DFT results

Task: estimate the PBE0 result for Eu3In2P4 (No. 58).
Answer: net magnetic moment 2.33 μB per atom